Simulation summary

| crystal | space group | functional | formation energy [eV per atom] |
|---|---|---|---|
| Al₂SSe₂ | Cm, #8 | LDA | -1.00 |